| Crystal | System | Theory | Remark | Result |
|---|---|---|---|---|
| rutile-phase TiO2 containing 2 Al in place of Ti and 1 vacant O site per 8 formula units | lowest arrangement found, (101) film strained 50% of the way to the lattice of SnO2, space group P1, the ideal rutile cell's axes, single domain at 0 K and fixed strain | r2SCAN+rVV10 with PBEsol's Born charges and ε∞ | this method missed its lab check; the cell is polar, so this may be a frozen ferroelectric's response; undoped rutile TiO2 comes out much too soft | out-of-plane εr between E = −1 and +1 MV/cm 64.8; field-induced polarization perpendicular to the film at 1 MV/cm, for the stiffer field polarity 5.49 μC/cm²; energy-storage density W at 1 MV/cm normal to the film in the stiffer sense 2.69 J/cm³ |
| bare W(110) | reaction Hf(MeCp)2Me(OMe) → Hf(MeCp)2(OMe)* + Me* (Hf(MeCp)2Me(OMe) = methoxo(methyl)bis(methylcyclopentadienyl)hafnium), 1.13 nm² cell, gas at 10 Pa | transition-state theory on optB88-vdW//r2SCAN+rVV10 | r2SCAN+rVV10 missed its lab check on sticking probabilities; a lower path may exist; crowded by its periodic images; the adsorbed molecule has a nearly broken bond; the saddle may be that of another motion | log10 of the surface reaction rate constant relative to the adsorbed state, k in s⁻¹, T = 250 °C 12.4 |
| the gas-phase reaction SiH3(NSi2H6) + NH3 → SiH2(NH2)(NSi2H6) + H2 | NSi2H6: disilylamido | CCSD(T)//PBE0-D3(BJ) | - | reaction enthalpy at 298 K -54.8 kJ mol⁻¹ |
| Si-I | Zn-B pair (Zn_Si–B_Si), q = 0, S = 1/2, approximate Cs symmetry | DD-PBE0 on HSE06 geometries | the ground state is unsure; probably depends on the cell's size | combined contribution of all boron atoms to the net spin magnetisation 0.01 electrons; combined contribution of all silicon atoms to the net spin magnetisation 0.89 electrons; combined contribution of all zinc atoms to the net spin magnetisation 0.10 electrons |
| α-cristobalite SiO2(101) with 4.9 single silanols per nm² | reaction Zr-O-H* + HfCl4 → Zr-O-HfCl3* + HCl (next cycle's ligand exchange; following O-H* + ZrCl4 → O-ZrCl3* + HCl and then O-ZrCl3* + H2O → O-ZrCl2(OH)* + HCl and then O-ZrCl2(OH)* + H2O → O-ZrCl(OH)2* + HCl and then O-ZrCl(OH)2* + H2O → O-Zr(OH)3* + HCl; the grafted Zr is bonded to one O and one OH of the surface), 1.63 nm² cell | ωB97M-V//r2SCAN+rVV10 | not checked against measurements | binding energy before reaction (negative if bound) -2.19 eV; overall reaction energy, from separated reactants to separated products -0.66 eV; energy change from the separated reactants to the separated products, at the energetically preferred site found -0.80 eV; E_rxn with the gaseous product still adsorbed, relative to the separated reactants -0.89 eV; energy required to desorb the gaseous product 0.23 eV |
| gaseous CFBr2I⁺ | doublet, cation of: dibromofluoroiodomethane | ωB97X-D3(BJ) | - | zero-point energy 0.254 eV; lowest harmonic vibrational frequency 123 1/cm; maximum harmonic vibrational wavenumber 1198 1/cm |
| gaseous SeHPh | name: hydrido(phenyl)selenium | ωB97M-V//ωB97X-D3(BJ) | not checked against measurements | ionisation energy (vertical) 8.19 eV; adiabatic ionisation energy 8.10 eV |
| trisilylamine adsorbed on bare monoclinic HfO2(-111) | coverage 0.76 per nm², reacted: split into SiH3 (on O) and Si2NH6 (on Hf), 1 Si-N bond opened | HSE06-D3//r2SCAN+rVV10 | not checked against measurements; other products may be lower | ΔE_ads, reactive, from the gas phase (exothermic < 0) -2.92 eV |
| gas-phase reaction Ga(iPrCp) → Ga + iPrCp | - | PBE0-D3(BJ) | - | shortest Ga-C bond to the ligand that leaves, measured in the reactant before dissociation 2.402 Å; maximum Ga-C distance to the leaving ligand in the reactant 2.428 Å; sum of Wiberg-Mayer bond orders to the leaving ligand 1.29; q_Bader(LG), reactant (LG = leaving group) -0.49 e; unrelaxed electronic dissociation energy 370 kJ mol⁻¹ |
| an isolated pair of neutral Fe atoms | lowest electronic state found, spin-unrestricted | scalar-relativistic MP2 | less sure, as one determinant describes the pair poorly; unlike r2SCAN's | Nα − Nβ at R = 1.6 Å 2; Nα − Nβ at R = 1.8 Å 4; Nα − Nβ at R = 2 Å 6 |
| gas-phase dissociation SiH2(NHMe2)⁺ → SiH(NHMe2)⁺ + H | - | ωB97M-V//ωB97X-D3(BJ) | not checked against measurements | energy of dissociation at 0 K 2.48 eV |
| polar orthorhombic ZrO2 (Pca2₁) with N on 3.12% of anion sites, charge-compensated by vacancies on 1.56% of O sites | film orientation: (001), biaxial strain: 0%, cell: Zr32O61N2 | r²SCAN | not checked against measurements | a 5.281 Å; lattice parameter b 5.075 Å; c-axis lattice parameter 5.115 Å |